We ran r²SCAN on Ga₄Cu₃NiLa₂ in P-4m2 and found that its bandwidth of hyperbolic dispersion is 0.00 eV and its mean imaginary dielectric constant ε₂ due to interband transitions at wavelengths of 800 to 2500 nm is 36. We ran r²SCAN on AuPtPdZr in I-4m2 and found that its bandwidth of hyperbolic dispersion is 0.00 eV and its mean imaginary dielectric constant ε₂ due to interband transitions at wavelengths of 800 to 2500 nm is 7.9. When Zn₇PdLa₂ in P-4m2 is calculated with r²SCAN, the bandwidth of hyperbolic dispersion is 0.00 eV and the mean imaginary dielectric constant ε₂ due to interband transitions at wavelengths of 800 to 2500 nm is 44. When Ga₃Mg₂ in P4/mbm is calculated with r²SCAN, the bandwidth of hyperbolic dispersion is 0.00 eV and the mean imaginary dielectric constant ε₂ due to interband transitions at wavelengths of 800 to 2500 nm is 39. When AlCu₂Ni₆Ca₃ in R-3m is calculated with r²SCAN, the bandwidth of hyperbolic dispersion is 0.00 eV and the mean imaginary dielectric constant ε₂ due to interband transitions at wavelengths of 800 to 2500 nm is 44. When In4Ga4Sn in I4/mmm is calculated with r²SCAN, the bandwidth of hyperbolic dispersion is 0.00 eV and the mean imaginary dielectric constant ε₂ due to interband transitions at wavelengths of 800 to 2500 nm is 53. When In₅Ca₆ in Immm is calculated with r²SCAN, the bandwidth of hyperbolic dispersion is 0.00 eV and the mean imaginary dielectric constant ε₂ due to interband transitions at wavelengths of 800 to 2500 nm is 38. We ran r²SCAN on Ti₃Zr in Pmm2 and found that its bandwidth of hyperbolic dispersion is 0.00 eV and its mean imaginary dielectric constant ε₂ due to interband transitions at wavelengths of 800 to 2500 nm is 44. We ran r²SCAN on GaCo₄ in I4/m and found that its bandwidth of hyperbolic dispersion is 0.00 eV and its mean imaginary dielectric constant ε₂ due to interband transitions at wavelengths of 800 to 2500 nm is 30. When Rh₅Mg₂Ge in Pbam is calculated with r²SCAN, the bandwidth of hyperbolic dispersion is 0.00 eV and the mean imaginary dielectric constant ε₂ due to interband transitions at wavelengths of 800 to 2500 nm is 67. We ran r²SCAN on Ga₄CuIr₂Sr in R-3m and found that its bandwidth of hyperbolic dispersion is 0.00 eV and its mean imaginary dielectric constant ε₂ due to interband transitions at wavelengths of 800 to 2500 nm is 35. When AuCu₄La₂Si₃ in P-4m2 is calculated with r²SCAN, the bandwidth of hyperbolic dispersion is 0.00 eV and the mean imaginary dielectric constant ε₂ due to interband transitions at wavelengths of 800 to 2500 nm is 35.